When a C atom (in C2F3O2; bonded to 2 O and C) of reacted CF3COOH (split into C2F3O2 (on Hf) and H (on O)) on pristine monoclinic HfO2(-111) (coverage 0.76 per nm²) is calculated with r2SCAN+rVV10 (remark: other products may be lower), the d_min(C–O) is 1.24 angstrom, the d_max(C–O) is 1.26 angstrom, the bonded C–C distance is 1.55 angstrom and the height along the surface normal, measured from the adsorbate-free slab's topmost heavy atom is 1.3 angstrom.